Computed values

1. stannous oxide, sheet, +0.8% in-plane biaxial strain: PBE+D3 electron affinity 2.84 eV